Calculated properties

Compound  Case  Functional  Remark  Internuclear distance r between the attacked hafnium and the leaving oxygen [angstrom]  Hf···N separation of the attacked centre and the guest molecule's N [angstrom]  Distance of the transferred hydrogen atom from the molecule's nitrogen atom [angstrom]  O(leaving)–H(transferred) distance [angstrom]
HfAl2O5 glass  reaction Hf-O + NH3 → Hf-NH2 + H-O of one molecule with one Hf-O bond, initial state, molecule next to a typical 2 Å bond, attacked Hf [7 O], leaving O [1 Al, 2 Hf, 103° and 121° to the bond]  r2SCAN+rVV10  a learned potential made the glass  2.00  2.19  1.01  4.28